First-principles data

strontium calcium palladium silicide SrCaPdSi$_3$ (Fmmm) by r²SCAN => interband imaginary permittivity ε″ at 3 eV 10, interband imaginary permittivity ε″ at 5 eV 6.1
europium rhodium carbide EuRh$_3$C (Pm$\bar{3}$m) by r²SCAN => interband imaginary permittivity ε″ at 3 eV 14, interband imaginary permittivity ε″ at 5 eV 10
LaY4S5 (Immm) by r²SCAN => interband imaginary permittivity ε″ at 0.5 eV 13, interband imaginary permittivity ε″ at 0.75 eV 4.3, interband imaginary permittivity ε″ at 1 eV 2.4, interband imaginary permittivity ε″ at 1.25 eV 1.9, interband imaginary permittivity ε″ at 1.5 eV 1.6, interband imaginary permittivity ε″ at 2 eV 1.6
Sc$_5$Mg$_2$Pd$_2$Ga intermetallic (P4/mbm) by r²SCAN => interband imaginary permittivity ε″ at 0.5 eV 76, interband imaginary permittivity ε″ at 0.75 eV 48, interband imaginary permittivity ε″ at 1 eV 33, interband imaginary permittivity ε″ at 1.25 eV 21, interband imaginary permittivity ε″ at 1.5 eV 18, interband imaginary permittivity ε″ at 2 eV 16